Simulation summary

Compound	Symmetry	System	Functional	Remark	net magnetic moment μ [μB/atom]
BaF$_6$Mo	-	film with its surfaces parallel to the (11$\bar{2}$0) planes, with a thickness of about 11 Å, orientation given in the ordered crystal's own axes	PBEsol	-	0.25
AlCr$_5$	Cmmm	-	PBEsol	doubtful	0.41
Na$_2$S$_3$U	C2/m	-	HISS	-	0.33
CoNi$_2$Zn (11$\bar{2}$0) surface	R$\bar{3}$m	thickness t = 5.0 Å	PBEsol	-	0.71
L21 InMnNi$_2$ (1 1 0) surface	-	thickness t = 8.4 Å	AM05	-	1.08
Fe$_4$MnNi$_5$ (1 0 1) surface	P4/m	thickness t = 8.9 Å	r²SCAN	-	1.96
CoFe$_2$Ni	R3m	-	r²SCAN+rVV10	-	2.03
Al$_5$Cr$_3$V	Imm2	-	r²SCAN	doubtful	0.81
CoFeNi$_{10}$Pd$_4$	C2/m	-	MVS	-	0.84
YMnAu4	-	(110) thin film, ~8 Å thick, outermost Au replaced by Ag	PBEsol	-	0.69
Co$_8$Cu (0 0 1) surface	I4/mmm	thickness t = 7.0 Å	HSE06	doubtful: the cells may be in different spin or electronic states, so their differences needn't come from the stated change	1.74
NaSmTe$_2$ (11$\bar{2}$0) surface	R$\bar{3}$m	thickness t = 4.5 Å	HISS	-	1.25
CoCu$_8$ (0 0 1) surface	I4/mmm	thickness t = 7.1 Å	r²SCAN+rVV10	-	0.21
FePdPtV (1 0 0) surface	I$\bar{4}$m2	thickness t = 5.6 Å	PBEsol	doubtful	0.25
sodium nickelate (0 1 0) surface	P2$_1$/c	thickness t = 9.0 Å	r²SCAN+rVV10	-	0.25
CoS$_6$Ti$_3$ (11$\bar{2}$0) surface	R$\bar{3}$	thickness t = 8.6 Å	r²SCAN	doubtful	0.11
inverse Heusler Fe2CoSi	F-43m	(110) surface, 7.8 Å film	r²SCAN+rVV10	-	1.54
As$_2$NiSrTi (1 0 0) surface	I$\bar{4}$m2	thickness t = 5.9 Å	HSEsol	-	0.25
GeNi$_5$ (1 1 0) surface	Cmme	thickness t = 4.0 Å	AM05	-	0.29
Fe5Pd7	C2/m	(100) surface, 19.8 Å film	PBEsol	-	1.42
Mo2CoNi	I4/mmm	(100) surface, 5.5 Å film	r²SCAN	-	0.21
Hf$_2$Te$_6$V	C2/m	two-dimensional structure, 1 layer thick	rVV10	-	0.19
MgMn2Cl6	C2/m	sheet, 2 layers	HSE06	not the ground state	1.11
Co2Pt	Pnma	(100) surface, 10.3 Å film	mBEEF	-	1.44
Ta2WMn	P4/mmm	(110) surface, 6.6 Å film	WC	-	0.21
scheelite thulium orthovanadate	-	-	PBEsol	-	0.33
CrPd$_8$ (1 0 0) surface	I4/mmm	thickness t = 12.3 Å	PBEsol	not the ground state	0.28
Cu3Au-type MnPd$_3$ (1 1 1) surface	-	thickness t = 11.1 Å	r²SCAN	-	1.26
SrMnSi	-	(100) film, about 10 Å thick (on the ordered crystal's own axes), with La for the outermost Sr	HSE06	-	0.86
EuIn$_4$	C2/m	-	PBEsol	-	1.40
Cu$_3$Ni$_4$	I4/mmm	-	r²SCAN+rVV10	-	0.36
Na2PuCl6	C2/m	-	LDA+U	-	0.44